{"formula": "intermetallic TaNb5", "sg": "No. 65", "xc": "HSE06", "remark": "without LO-TO splitting", "highest optical phonon frequency at Γ [cm-1]": 185}
{"formula": "ScSbO4", "sg": "No. 65", "case": "uniaxially strained by -1.6% along [010]", "xc": "r²SCAN", "remark": "without LO-TO splitting", "highest optical phonon frequency at Γ [cm-1]": 787}
{"formula": "intermetallic TaMoCo6", "sg": "No. 123", "xc": "PBEsol", "remark": "without LO-TO splitting", "highest optical phonon frequency at Γ [cm-1]": 278}
{"formula": "LiSnF3", "sg": "R3m", "xc": "PBEsol", "remark": "without LO-TO splitting", "highest optical phonon frequency at Γ [cm-1]": 380}
{"formula": "Nb3SeTe8", "sg": "No. 12", "case": "under +3.38% shear between [100] and [010]", "xc": "rVV10", "remark": "without LO-TO splitting", "highest optical phonon frequency at Γ [cm-1]": 223}
{"formula": "V3PdN (vanadium palladium nitride)", "sg": "No. 221", "xc": "HSE12s", "remark": "without LO-TO splitting", "highest optical phonon frequency at Γ [cm-1]": 762}
{"formula": "intermetallic Fe7Al2", "sg": "No. 164", "case": "under biaxial strain of +2.4% in the (0001) plane", "xc": "PBEsol", "remark": "without LO-TO splitting", "highest optical phonon frequency at Γ [cm-1]": 358}
{"formula": "CuSnSbTe", "sg": "No. 160", "xc": "r²SCAN", "remark": "without LO-TO splitting", "highest optical phonon frequency at Γ [cm-1]": 200}
{"formula": "intermetallic IrCoCuAl", "sg": "No. 216", "xc": "HISS", "remark": "without LO-TO splitting", "highest optical phonon frequency at Γ [cm-1]": 315}
{"formula": "HgZn4SeTe4", "sg": "Cm", "case": "+1.5% biaxial strain in the (001) plane, other dimensions held", "xc": "PET-OMAD-S (machine-learned potential)", "remark": "without LO-TO splitting", "highest optical phonon frequency at Γ [cm-1]": 198}
{"formula": "CaMnAs (calcium manganese arsenide)", "sg": "No. 129", "case": "using the BaMnAs cell parameters", "xc": "rVV10", "remark": "without LO-TO splitting", "highest optical phonon frequency at Γ [cm-1]": 235}
{"formula": "FrYTe2 (francium yttrium telluride)", "sg": "No. 194", "xc": "r²SCAN", "remark": "without LO-TO splitting", "highest optical phonon frequency at Γ [cm-1]": 188}